Calculated properties

## H adsorbed on clean NbN(100), coverage 2.6 nm⁻², reaction H(g) → H(surface), 0.78 nm² supercell
rev-vdW-DF2//r2SCAN+rVV10 results
remark: not checked against measurements
mean ΔE_rxn from zero up to this coverage: -2.36 eV

## AlN, Al-site Sn (Sn_Al), charge 0, spin 1/2, about Cs symmetry, nucleus: Sn with 4 N at 2.10 to 2.16 Å, part of the defect and with the most spin
r2SCAN on HSE06 geometries results
remark: this charge is never the stable one
spin density integrated over the atom's Voronoi cell: 0.261 electrons

## perovskite CaTiO3 with 1 Na for Ca and 1 Nb for Ti in 8 formula units, one quasi-random cell, stress-free, space group P1, pseudocubic axes a ≤ b ≤ c
DFT (LDA) results
remark: not checked against measurements
a-axis length: 3.770 Å
b: 3.780 Å
length of lattice vector c: 3.785 Å
V per formula unit: 53.93 Å^3

## (101)-oriented alpha-cristobalite SiO2 with a silanol number of 4.9 OH/nm2 (all single silanols), reaction O-Ta(NMe2)4* + OH → O-Ta(NMe2)3(NMeCH2)* + H2O (hydrogen abstraction by a radical; following O-H* + Ta(NMe2)5 → O-Ta(NMe2)4* + HNMe2; the grafted Ta is bonded to one O of the surface), cell area 1.63 nm²
r2SCAN+rVV10 results
E_HOMO (slab, vs. vacuum, before reaction): -5.06 eV
slab ε_LUMO referenced to the vacuum level (before reaction): -1.26 eV
top of the slab's occupied states referenced to vacuum after the step once any gaseous product has left: -3.30 eV
slab LUMO energy relative to vacuum after the reaction step (any gaseous product removed): -1.87 eV

## beta-SiC, Si-site Y (Y_Si), net charge: +1, number of unpaired electrons: 2
PBEsol (partly with r2SCAN force constants) + T-matrix results
remark: not checked against measurements; the defect's scattering is probably a little low; a charged defect's resonance can depend on the cell's size; leaves out scattering by the defect's spin or reorientation; from a small supercell, whose images affect the defect strongly
lowest resonant phonon-scattering frequency, sharp or broad, from the scattering phase shifts: 2.6 THz

## gaseous MoCl5(py)⁻, triplet, anion of: pentachloro(pyridine)molybdenum
ωB97X-D3(BJ) results
energy of zero-point vibrations: 2.671 eV

## HfC (space group Fm-3m, #225), vacancy-mediated Mn diffusion, substitutional on the Hf site, paired with a Hf vacancy, chemical potentials limited by the elemental phases or spontaneous vacancy formation, competing compounds neglected
DFT-r2SCAN results
remark: this method missed its lab check; a lower path may be missing; diffusion in real samples may be far faster
diffusion activation energy at the equilibrium vacancy concentration under Hf-rich conditions: 12.35 eV
diffusion activation energy at the equilibrium vacancy concentration under C-rich conditions: 10.91 eV

## C (space group Fd-3m, #227), B_C at the 60° perfect dislocation, Burgers vector 1/2⟨110⟩, line along ⟨110⟩, glide plane (111), core structure: glide set, with a 5/7 ring and its core atoms paired along the line, one defect per 10.1 Å of line
dielectric-dependent r2SCAN hybrid on r2SCAN geometries results
remark: the same calculation in r2SCAN missed its lab check in Si
segregation energy to the dislocation for charge state -1, sign chosen so that positive means attraction: 1.45 eV

## β-Ga2O3 (C2/m) with Nb on 1.67% of the Ga sites (6.3×10²⁰ cm⁻³), periodic array of neutral dopants, site beside 6 O, at the undoped r2SCAN lattice, site symmetry m, no spin-orbit coupling
LAK on r2SCAN geometries results
remark: not checked against measurements; dopant states pin the Fermi level, so the carrier count is an estimate
ε_F − ε_c for rigid undoped-host bands at matched electron concentration: 0.692 eV
density of states at E_F with the host bands unperturbed and E_F shifted to give the same electron concentration: 1.2e+21 per eV per cm³

## formation of [Ag(C2H3O2)(OH)]⁻ from aqueous [Ag(C2H3O2)(H2O)2] with release of H2O and H⁺, ligand, in any protonation state: acetate
DLPNO-CCSD(T)/CBS//B3LYP-D4 plus ωB97M-V/SMD solvation with no outer waters and a literature proton hydration energy results
remark: the same calculation in ωB97M-V/SMD missed its lab check; the method's mean absolute error on like measurements is 4.4 log units
acid ionization constant (pK_a) at 25 °C: 10.1

## elementary step MoOCl4* + SiCl3* → MoOCl3* + SiCl4* on Si-terminated Mo5Si3(110)
rev-vdW-DF2 results
remark: this method missed its lab check; the barrier may be too low, as DFT didn't follow the whole path; a much lower path may exist
barrier height from the separately adsorbed reactants: 1.26 eV

## Ge on Hf's site near the interface of monoclinic HfO2(001) on amorphous SiO2, 0.5 Å into the monoclinic HfO2 from interface 2, at a site bonded to 7 O, Fermi level at the VBM of monoclinic HfO2, against Ge and hcp Hf
DFT-r2SCAN results
remark: one site in one model; not checked against measurements
E_f (q = +2): 5.45 eV
E_f (q = 0): 6.24 eV
E_f (q = -1): 9.91 eV
E_f (q = -2): 12.94 eV

## aqueous cleavage of the Si-Si bond of SiH(OSiH3)(SiH3)-SiH3 (a cluster model of silicon's native oxide) by water (helped by NH3), extra explicit waters: 3, etchant: 1 M, mechanism: associative
ωB97M-V/SMD//B3LYP-D4 results
remark: this method missed its lab check
Gibbs free energy of the product complex relative to the separated reactants at 25 °C: -77.7 kJ mol⁻¹

## reaction Cu(hfac)(cod)* → Cu(CF3C(O)CC(CF3)O)(cod)* + H* on Al/Cu-terminated θ-CuAl2(101), cod: 1,5-cyclooctadiene, hfac: hexafluoroacetylacetonate
harmonic transition-state theory on optB88-vdW//rev-vdW-DF2 results
remark: the same calculation in rev-vdW-DF2 missed its lab check on barriers; the surface itself rearranges; the barrier may be too low, as DFT didn't follow the whole path; a much lower path may exist; it probably has a faster way to split
base-10 logarithm of the forward reaction rate constant in s⁻¹ at 200 °C: -5.2
base-10 logarithm of the forward reaction rate constant in s⁻¹ at 300 °C: -1.8
base-10 logarithm of the forward reaction rate constant in s⁻¹ at 400 °C: 0.6
300 °C reverse rate constant per site at unit coverages, log10(k/s⁻¹): 3.4
log10 of the probability of reaction per surface impingement from the gas at 300 °C: 0.0

## reaction Al(N(CH3)2)3* → Al(N(CH3)2)2* + N(CH3)2* on Al/Sc-terminated Al3Sc(111) precovered with 5.4 I per nm², supercell area of 2.03 nm²
harmonic transition-state theory on RPBE//rev-vdW-DF2 results
remark: the surface itself rearranges; may be too fast, as any rise to the separated fragments isn't counted; the reactant is unbound in this method, so this means little
base-10 logarithm of the forward reaction rate constant in s⁻¹ at 200 °C: 12.3
base-10 logarithm of the forward reaction rate constant in s⁻¹ at 300 °C: 12.8
base-10 logarithm of the forward reaction rate constant in s⁻¹ at 400 °C: 13.1

## excess carbon atom in a-TiSi, single cell, most stable site, Ti neighbors at 2.06, 2.10, 2.13, 2.19, 2.19, 2.21 Å, ZPE not included
RPBE on rescaled r2SCAN geometries results
remark: not checked against measurements; a site's energy may be too low, if the glass itself settled; a most stable site has a host atom moved to another place, and a lower one may have been missed; a learned potential made the glass
solution energy at the most stable site per atom, relative to diamond: -0.66 eV

## H-decorated V_N near the interface between Al2O3 and GaN(0001), 6.2 Å deep in GaN, interface 2, N-face (000-1) GaN/Al2O3
DFT-HSE06 results
remark: one site in one model; this method missed its lab check
isotropic 69Ga hyperfine parameter at the most spin-polarized atom in charge state +1: 771.8 MHz

## amorphous oxide with a metal composition of In:Ga:Zn = 4:1:1, O atom (bonded to 1 In, 1 Ga and 1 Zn; 2.83 Å from the defect) at an O vacancy holding two H (charge +2; as one H on metal and a hydroxyl; the missing O was bonded to 3 In and 1 Zn; nearest metals In at 2.1 Å, In at 2.3 Å, Zn at 2.3 Å, In at 2.6 Å and Ga at 3.3 Å)
LAK on r2SCAN geometries results
remark: such values missed their lab check; a learned potential made the glass
oxygen-17 quadrupolar coupling C_Q: 4.51 MHz

## amorphous Al2O3 on amorphous In3GaZn2O8, Ga atom (bonded to 4 O at 1.86 to 1.89 Å; 2.9 Å from the defect's centre; 1.2 Å into the amorphous In3GaZn2O8 from the interface) at an O vacancy (charge +2; 1.1 Å into the amorphous In3GaZn2O8 from the interface) in a stack
DFT-HSE06 results
remark: one small model of the interface; includes a wider rearrangement of the stack
net charge on Ga from ground-state IAO population analysis: 1.14 e

## OH on S's site in free-standing monolayer SnS (puckered)
rev-vdW-DF2 results
remark: such values missed their lab check
trap level E_t − E_v (+/-): 1.08 eV
trap depth E_c − E_t (+/-): 0.42 eV
position of the +1/-1 defect transition level relative to E_vac: -3.71 eV

## wurtzite GaN (space group P63mc), Au on Ga's site, charge -1, spin 1/2, about C3v symmetry, nucleus: Ga with 4 N at 1.95 to 1.96 Å, 5.19 Å from the atom with the most spin
DD-PBE0 on HSE06 geometries results
⁶⁹Ga quadrupole coupling constant: 4.61 MHz
spin density integrated over the atom's Voronoi cell: 0.001 electrons

## Rh atom inserted into amorphous La2Si2O7, charge state +3, averaged over the lowest-energy site in each cell
DFT-r2SCAN results
remark: this method missed its lab check; a learned potential made the glass
shortest Rh–X distance (X = any atom): 1.89 Å

## NiCp(NO) adsorbed on Al-terminated NiAl(100)
rev-vdW-DF2 results
remark: this method missed its lab check on binding energies; an adsorbate's ring lies on the surface, and has nearly left its metal
harmonic free energy of adsorption at 10 Pa and 200 °C: -2.51 eV
harmonic free energy of adsorption at 10 Pa and 300 °C: -2.22 eV
harmonic free energy of adsorption at 10 Pa and 400 °C: -1.94 eV

## amorphous oxide with a metal composition of In:Ga:Zn = 5:1:6, O atom (bonded to 2 In and 1 Zn; to 2 In and 2 Zn without the defect; 2.98 Å from the defect) at an O vacancy holding one H (charge +1; as H on metal; the missing O was bonded to 1 In and 2 Zn; nearest metals Zn at 1.9 Å, Zn at 2.0 Å, In at 2.3 Å, Zn at 2.8 Å and Zn at 3.1 Å)
DFT-r2SCAN results
remark: not checked against measurements; a learned potential made the glass; includes a lasting rearrangement of the glass; without the cell's charged background, about 0.2 eV higher per unit of positive charge; with the core hole its sign may differ
initial-state oxygen 1s core-electron binding energy minus its mean value in the film without defects: -0.31 eV
initial-state O 1s core-level binding energy shift relative to the same atom in the defect-free structure: -0.11 eV

## baddeleyite (ZrO2), Zr-site Mo (Mo_Zr), charge state 0, total spin 1, approximate point group C1
DFT-HSE06 results
integrated spin density summed over all Mo sites: 1.63 electrons
integrated spin density summed over all O sites: 0.32 electrons
integrated spin density summed over all Zr sites: 0.04 electrons

## dissociation of adsorbed Ir(CH2CHCH2)3 to adsorbed Ir(CH2CHCH2)2 and CH2CHCH2 on the Ir(211) surface with CO preadsorbed at a coverage of 7.7 nm⁻², supercell area of 1.82 nm²
r2SCAN+rVV10//rev-vdW-DF2 results
remark: the same calculation in rev-vdW-DF2 missed its lab check on clean surfaces' barriers
E_TS − E_IS, with the adsorbed reactant as initial state: 0.31 eV
change in apparent activation energy relative to the clean surface, both measured from the gas phase: 3.28 eV

## fluorinated (111) face of bixbyite-structured Y2O3 carrying 3.1 bridging fluorine atoms per square nanometer, O atom (in ClMoO2; bonded to Mo, and to Y of the surface) of reacted MoO2Cl2 (split into ClMoO2 (on O and Y) and Cl (on Y)), θ = 0.52 nm⁻²
r2SCAN ΔSCF on r2SCAN+rVV10 geometries results
remark: its lab check passed, but had no case like this; other products may be lower; less sure, as electrons probably drifted into a level that the hole pulls down
binding energy E_b of the oxygen 1s level with respect to the vacuum level of the surface without adsorbates (calibrated to one measured line): 536.35 eV
O 1s binding energy shift relative to the substrate peak: 2.37 eV
O 1s XPS shift due to final-state effects, measured from the substrate's own peak: -0.06 eV

## HfF4 surface with (-111) orientation, reaction HfH2* + F* + H2(g) → HfH3* + HF(g) at a top Hf atom (originally bonded to 6 F), 1.78 nm² supercell
rev-vdW-DF2//r2SCAN+rVV10 results
remark: not checked against measurements
ligand-uptake reaction energy: 1.92 eV

## Ce-alloyed polar Pca2₁ HfO2 with Ce on 12.5% of cation sites, epitaxially strained to the (001) plane of the polar phase at +2% biaxial strain, in its own lowest-energy orientation, single Hf28Ce4O64 SQS
DFT-PBEsol results
remark: not checked against measurements
ΔE relative to the polar Pca2_1 film: -12.6 meV per formula unit

## clean (100) surface of TiN, C atom (bonded to O and Co, and to Ti of the surface; one of 2 alike) of intact adsorbed CoCp(CO)2, θ = 0.86 nm⁻²
PBEsol ΔSCF on r2SCAN+rVV10 geometries results
remark: its lab check passed, but had no case like this; partly dissociated, with a bond stretched by over 18%
binding energy of the C 1s photoemission line (zero at the Fermi level, calibrated using one measured line): 286.06 eV

## Re (space group P6_3/mmc, #194), free-standing (0001) nanofilm (thickness 0.45 nm), 2-monolayer film, J ∥ [11-20], 300 K
DFT-r2SCAN results
remark: not checked against measurements
Sharvin conductance per unit width with E_F shifted by -0.2 eV: 7.12 G₀/nm
Sharvin conductance per unit width with E_F shifted by -0.1 eV: 7.04 G₀/nm
Sharvin conductance per unit width with E_F shifted by +0.1 eV: 8.69 G₀/nm
Sharvin conductance per unit width with E_F shifted by +0.2 eV: 7.90 G₀/nm

## the gas-phase reaction Hf(CH3O)(MeCp)2(CH3) + cyclo[CH2SiH2CH2SiH2] → Hf(CH2SiH2CH2SiH2(cyclo[CHCHCHCHC(CH3)]))(CH3O)(MeCp)(CH3), second reactant: a molecular model of a carbosilane ring of two Si; surface modeled: a low-k organosilicate
PBE0-D3(BJ)//ωB97X-D3(BJ) results
remark: not checked against measurements
Δ_rH(298 K): 31.6 kJ mol⁻¹